{"formula": "TiWN2", "sg": "#187", "case": "at a pressure of 4 GPa", "xc": "r²SCAN", "softest optical mode frequency at q = 0 (negative if unstable) [cm⁻¹]": 159.6}